We ran PBE+U on KMn₃F₇ (space group Imma) and found that its maximum site-projected spin moment is 4.680 μ_B.
We ran HSE06@PBE on a sheet of SnS (-1.5% biaxial strain in its plane) and found that its electron affinity χ is 3.00 eV.
We ran DFT-LDA on AgScF₄ (space group R3̄m) and found that its CBM effective mass is 0.61 m0.
We ran DFT (r2SCAN) on HfGe₂TiO₈ (space group C2/m) (-1% biaxial strain in the (010) plane) and found that its orientationally averaged effective hole mass (harmonic average) is 1.632 m0, its ΔE vs. the undeformed cell is 3.016 meV per atom and its direction-averaged in-plane stress σip (positive for tension) is -4.259 GPa.